Calculated properties

amorphous HfO₂ with 6.7 OH per 100 Å² of surface, reaction HfCl4 → HfCl3* + Cl* at a full inhibitor layer of FC6H4NH2 (bound by FC6H4NH2 + OH* → C6H5NF* + H2O; 3.3 per nm²), less one molecule per cell,, 10 Pa gas pressure, 1.19 nm² cell by transition-state theory on rev-vdW-DF2//r2SCAN+rVV10 (remark: not checked against measurements; one patch of a glass that a learned potential made; with estimated vibrations) → log10 of the first-order rate constant for reaction of the adsorbed species, in s⁻¹, at 250 °C 0.3